DFT results

orthorhombic Hf0.5Zr0.5O2 between W(001) electrodes with 6.0 more O per nm², O atom (bonded to 2 W at 2.19 to 2.20 Å and 2 Hf at 2.23 to 2.25 Å; 2.6 Å from the defect's centre; 1.6 Å into the orthorhombic Hf0.5Zr0.5O2 from the electrode's outer plane that the polarization points away from) at an O vacancy (1.4 Å outside the electrode's outer plane that the polarization points away from) in a stack | PBEsol ΔSCF on r2SCAN geometries (remark: atoms' shifts narrowly missed their lab check; one small model of the interface; the stack has a lower, rebuilt form; atoms move off their sites; the defect has rebonded away from its first site) | core-level O 1s binding-energy shift (relative to the same atom without the defect): 0.73 eV | initial-state part of the O 1s shift (relative to the same atom without the defect): 0.71 eV | final-state (screening) part of the O 1s shift (relative to the same atom without the defect): 0.02 eV